Computed values

SnO2(110) (rutile), hydroxylated, with 4.7 terminal OH/nm² and 4.7 bridging OH/nm², O atom (in C2H5O; bonded to C, and to Sn of the surface; accepting 2 H bonds from O) of the adsorbed product of the step OH* + EtOH → OEt* + H2O, adsorbed at an areal density of 0.78/nm²; r²SCAN on r²SCAN+rVV10 geometries (remark: the product may have lower forms); net Bader charge of the oxygen atom in the ground state -1.21 e; Bader charge on core-ionised O, counting the hole's positive charge -0.73 e; adsorbate Bader electron gain in the core-hole state (overstates charge transfer) 0.30
alpha-Al2O3 (R-3c, #167), Al-site Pd, charge state +1; HSE06 (partly with r²SCAN force constants) + T-matrix (remark: not checked against measurements; the defect's scattering is probably a little low; a charged defect's resonance can depend on the cell's size); minimum resonant phonon-scattering frequency, sharp or broad, from the phase shifts δ(ω) 8.9 THz
one Pb atom on free-standing monolayer h-BN with a 21.8° tilt boundary of pentagons and heptagons, with N-N bonds; r²SCAN+rVV10 (remark: this method missed its lab check); depth of the deepest binding site below the free-atom energy (positive if bound) 1.31 eV; penetration transition-state energy vs. free atom 3.96 eV; most favourable site energy per Pb atom relative to bulk Pb 1.79 eV; transition-state energy of through-layer migration, bulk lead as reference 7.06 eV; energy at the most stable site relative to an adatom on the pristine sheet -0.78 eV; energy at the top of the pass-through path measured from the adatom state on the pristine monolayer 4.49 eV
HfZrO4 (Pc, #7), O-site F adjacent to Zr-site Y, polar orthorhombic phase, Hf and Zr in alternate (001) planes, charge -1, spin 1/2, on the O site with 1 Hf and 2 Zr at a mean 2.11 Å, about C1 symmetry, nucleus: O with 2 Zr at 2.01 to 2.21 Å and 1 Hf at 2.08 Å, 2.21 Å from the atom with the most spin; r²SCAN on HSE06 geometries (remark: this charge is never the stable one; in a test radical the isotropic part was over 25% off the all-electron value); ¹⁷O hyperfine coupling (A_xx + A_yy + A_zz)/3 -8.15 MHz; anisotropic ¹⁷O hyperfine coupling constant b (A∥ = a + 2b) -3.30 MHz